* m-ZrO₂, C_O–Y_Zr, charge 0, spin 1/2, on the O site with 3 Zr at a mean 2.09 Å, about C1 symmetry, nucleus: Zr with 7 O at 2.04 to 2.28 Å, 3.17 Å from the atom with the most spin: r2SCAN on HSE06 geometries quadrupolar coupling constant of ⁹¹Zr -29.6 MHz, site spin magnetisation (Voronoi-cell integration) 0.013 electrons